{"formula": "reaction Ir(hfac)(CO)2* → Ir(CO)2* + hfac* on Ir(111) precovered with 5.6 NH per nm²", "case": "1.61 nm² cell, hfac: hexafluoroacetylacetonate", "xc": "rev-vdW-DF2", "remark": "this method missed its lab check on clean surfaces' barriers; the layer has a lower arrangement that the search missed; the barrier may be too high, as the path starts above the reactants' lowest state; counts from the reactant's rearranged layer; the top may be too high, as its layer is in a higher form than the reactant's; the search may have missed a lower arrangement of the layer", "apparent activation energy relative to the gas-phase reactant [eV]": -1.11}
{"formula": "the reaction CH3OH* → CH2OH* + H* on Ru(0001) precovered with 2.0 CH2CHCHCH2 per nm²", "case": "1.02 nm² cell", "xc": "rev-vdW-DF2", "remark": "this method missed its lab check on clean surfaces' barriers; any barrier to entering the layer is left out", "apparent activation energy relative to the gas-phase reactant [eV]": 0.14}
{"formula": "*H2O → *OH + *H on (CH3)3CN*-precovered Mo(321), 3.0 (CH3)3CN* nm⁻²", "case": "cell cross-section 1.67 nm^2", "xc": "r2SCAN+rVV10//rev-vdW-DF2", "remark": "the same calculation in rev-vdW-DF2 missed its lab check on clean surfaces' barriers; the layer has a lower arrangement that the search missed; counts from the reactant's rearranged layer; the top may be too high, as its layer is in a higher form than the reactant's; the search may have missed a lower arrangement of the layer; any barrier to entering the layer is left out", "apparent activation energy relative to the gas-phase reactant [eV]": -0.54}